{"formula": "Zr4Nb4SiGe3", "sg": "#107", "xc": "PET-MAD-S 1.6 (machine-learned potential)", "enthalpy of formation [eV per atom]": -0.75}